When Ba2Ta2O7 (No. 63) is calculated with DD-r2SCANH with spin-orbit coupling, the E_g^dir − E_g (DD-r2SCANH) is 0.00 eV.
We ran r2SCAN+rVV10 on Ba6Pt3Bi (No. 11) and found that its volume is 38.0 A^3/atom.
When the (100) surface of rock-salt HoTe (Fm-3m) is calculated with r2SCAN+rVV10, the work function Φ is 3.28 eV.
We ran r²SCAN on ScCoNiSn (F-43m) and found that its magnetic moment is 0.49 μ_B/atom.
When La6As5Te (C2/m) is calculated with r2SCAN+rVV10, the modulus of rigidity (G) is 42 GPa and the modulus of elasticity in tension is 106 GPa.
When BaMg11Ag (C2/m) is calculated with r²SCAN, the bulk elastic modulus is 37 GPa.
When a (11-21)-oriented hexagonal C40 TiSi2 surface is calculated with r²SCAN (remark: on (11−21), N next to Ti, H to Si and Ti), the energy barrier for NH3 dissociation from the molecularly adsorbed state (r²SCAN) is 1.18 eV, the r²SCAN transition state energy for dissociative chemisorption of NH3 is -0.163 eV and the DFT-r2SCAN energy of side-by-side NH3 dissociation products is -0.90 eV.
When SnTe3 (No. 11) is calculated with optB86b-vdW, the E_form is -0.07 eV per atom.
When CaWF6 (No. 148) is calculated with r2SCAN+U (remark: the magnetic order is undecided), the magnetic moment is 0.25 μ_B/atom.
When La3VO6 (No. 36) is calculated with HSE, the volume is 15.9 A^3/atom.
We ran RPBE on zinc-blende BePo (F-43m) (compare: elements) and found that its volume calculated with the RPBE functional is 26.25 A^3/atom and its energy of formation E_f at the RPBE level is -0.050 eV per atom.
We ran r2SCANh on PbHg7Zn8S16 (P1) and found that its E_form is -0.59 eV per atom.